Computed values

Calculations on Si on Ge's site next to a vacancy of Ge in rutile GeO2 [P42/mnm] (charge -2, spin 1, about C1 symmetry) with PBEsol on HSE06 geometries yield a summed spin population Σρ(Ge) of -0.03 electrons, a summed spin population Σρ(O) of 2.04 electrons and a summed spin population Σρ(Si) of -0.01 electrons.